In7La3Pt4 (100) in #12
functional: r²SCAN+rVV10
surface energy: 1.2 J/m2

C3O2Zr6 in #12
functional: PBEsol
bulk modulus: 198 GPa

MgO3Zr in #161, Li_Mg
functional: r²SCAN, against HSE06's band edges
defect's donor level, below the conduction-band bottom: 5.45 eV
defect's deepest level, from the nearer band edge: 1.17 eV
dopant acceptor level above the valence-band top: 1.17 eV

Ni2Ga2Ge in P-3m1, (10-10) surface, no spin
functional: r2SCAN
surface energy: 1.0 J/m2